Calculated properties

Mg2ZnN2 in I4/mmm, #139, (110) surface by r2SCAN → surface energy σ 0.72 J/m2
Au2InBi2 in P6_3/mmc, #194, (10-13) surface by r²SCAN+rVV10 → surface energy σ 0.60 J/m2
Ti9O4N7 in P-3m1, #164, (0001) surface by r2SCAN → surface energy σ 0.04 J/m2
GeRuO4 in Cmmm, #65, (110) surface by r2SCAN (remark: may be polar) → surface energy σ 1.63 J/m2
double perovskite Sr2AlNbO6, (311) surface by r2SCAN → surface energy σ 1.39 J/m2
Li5TaO5 in C2/m, #12, (010) surface by r2SCAN → surface energy σ 0.72 J/m2
ScZrNi6 in P-6m2, #187, (11-20) surface by r2SCAN → surface energy σ 2.23 J/m2
Ni8Si in I4/mmm, #139, (411) surface by r2SCAN → surface energy σ 2.34 J/m2
Mg2HfSn2Se8 in P4_3, #78, (001) surface by r²SCAN+rVV10 (remark: may be polar) → surface energy σ 0.48 J/m2
LaDyAl2O6 in R32, #155, (02-21) surface by r2SCAN → surface energy σ 1.60 J/m2
ZrPtAu2 in Pmmn, #59, (201) surface by r2SCAN → surface energy σ 1.33 J/m2
TiSn3O8 in Cmmm, #65, (010) surface by r2SCAN → surface energy σ 1.04 J/m2
Mg2TiO4 in P2/c, #13, (001) surface by r2SCAN (remark: may be polar) → surface energy σ 1.90 J/m2
Rh3Cu in I4/mmm, (112) surface by r2SCAN → surface energy σ 2.04 J/m2
Zr15Ag2Hg2Sb in R-3c, (01-12) surface by r²SCAN+rVV10 → surface energy σ 1.97 J/m2
(C16H17ONSe)(C16H17O2N) in P1, #1, (101) surface by r²SCAN+D4 → surface energy σ 0.14 J/m2